Computed values

- Al2PAs(11-20) surface (R3m, rhombohedral), 7.9 Å film: DFT (r2SCAN) electron affinity 4.2 eV
- wurtzite cadmium selenide(10-10) surface, 18.7 Å film: DFT-PBEsol electron affinity 4.8 eV; vs experiment: CdSe (hexagonal, P63mc): electron affinity 4.95 eV